Simulation summary

In the lab, TaB2 (P6/mmm) shows a work function of 4.06 eV (extrapolated to 0 K from linear high-temperature dependence). The (100) surface plane of TaB$_2$ (tantalum diboride) (I4$_1$/amd) (9.5 Å thin film) was studied in N12, where its vacuum work function equals 4.81 eV. Within DFT (r2SCAN), gamma-SrRh$_2$As$_2$(100) (4.0 Å thin film) is found to have a vacuum work function of 4.55 eV. Within DFT (r2SCAN), the (101) surface of Ir5InAl4 (P4/mmm) (8.8 Å film) is found to have a vacuum work function of 4.05 eV. The (110) surface of SnSeTe (C2/m) (11.4 Å film) was studied in TM, where its vacuum work function equals 4.68 eV. The (010) surface of RuCo4Ni (Amm2) (5.0 Å film) was studied in DFT (r2SCAN) (remark: doubtful), where its vacuum work function equals 4.40 eV. The (100) surface of Hf2CrSi2 (P4/mbm) (16.0 Å film) was studied in DFT (r2SCAN) (remark: doubtful), where its vacuum work function equals 3.73 eV. Within DFT-PBEsol, the (11-20) surface of Ta3AsP2 (P-6m2) (8.3 Å film) is found to have a vacuum work function of 4.31 eV. Within DFT-PBEsol, PtGeTe(010) (Pca2$_1$) (12.6 Å thin film) (remark: doubtful) is found to have a vacuum work function of 4.87 eV. Within DFT (LDA), arsenic replacing selenium (2-fold site) in a sheet of SbGaSe$_2$Te (substitution level 1/8) (remark: doubtful: the cells may differ in a second way, such as a distortion that only some of them made, so their differences needn't come from the stated change) is found to have a vacuum work function of 5.60 eV. Within N12, the (101) surface of Zr4CuAs (P4/mcc) (4.1 Å film) is found to have a vacuum work function of 3.32 eV. V$_3$B$_3$C(001) (Cmcm) (4.4 Å thin film) was studied in hybrid DFT (HSE06), where its vacuum work function equals 4.53 eV. Within DFT-PBEsol, SrRhBi(100) (P2$_1$/m) (10.9 Å thin film) is found to have a vacuum work function of 3.14 eV. Within rMS-RPBEl, a (001)-cut slab of NbIr (approximately 10 Å thick, with V on the outermost Nb sites) is found to have a vacuum work function of 4.17 eV. Within MS-PBEl, YSc$_2$Pd$_4$In(10$\bar{1}$0) (R$\bar{3}$m) (5.4 Å thin film) is found to have a vacuum work function of 3.36 eV. Within HSE03, the (11-20) surface of Y3N2 (R-3m) (6.9 Å film) is found to have a vacuum work function of 2.94 eV. BaMg$_2$Au(11$\bar{2}$0) (R3m) (7.2 Å thin film) was studied in HISS, where its vacuum work function equals 2.50 eV. Within HISS, Pt$_2$Pd$_2$Ni$_5$(100) (C2/m) (10.4 Å thin film) is found to have a vacuum work function of 4.53 eV. Within DFT-PBEsol, Ge substituting for Sb (site 4 of 6) in a sheet of Sb2SSeTe (1 in 18) (remark: doubtful) is found to have a vacuum work function of 5.44 eV. HfMoSb$_4$(010) (Cm) (9.0 Å thin film) was studied in DFT-PBEsol, where its vacuum work function equals 4.43 eV. SrMgAg$_2$Zn$_2$(11$\bar{2}$0) (P$\bar{3}$m1) (9.0 Å thin film) was studied in DFT (r2SCAN), where its vacuum work function equals 3.62 eV. The (100) surface of BaPtAuBiSb (P21/m) (9.8 Å film) was studied in DFT-PBEsol, where its vacuum work function equals 3.72 eV. Within hybrid DFT (HSE06), Pd$_3$S$_2$(0001) (R32) (10.3 Å thin film) is found to have a vacuum work function of 5.51 eV. Within DFT-PBEsol, a (001)-cut slab of Rh$_4$Pd (film thickness ~14 Å, {110}-oriented with respect to the parent cubic axes, Ir in place of the outermost Rh) is found to have a vacuum work function of 5.26 eV. Within rVV10, an isolated sheet of ordered AgBr$_{0.5}$Cl$_{1.5}$ (Pm) (2-layer-thick film) (remark: doubtful) is found to have a vacuum work function of 6.97 eV.